Simulation summary

With r2SCAN meta-GGA, we obtain for V_Ga⁰ in Ga₅Ho₂Rh₃ (space group Ibam) (remark: 4f moments left out) a change of the net moment by a vacancy of 0.00 μB.
With r2SCAN meta-GGA, we obtain for V_O⁰ in Ag₅In₂O₆ (space group P3̄1m) a change of the net moment by a vacancy of 0.00 μB.